Computed values

Compound	Space group	Theory	Calculated energy gap [eV]
tetragonal Al2HgGeAs4	I-42m	hybrid DFT (HSE06)	1.32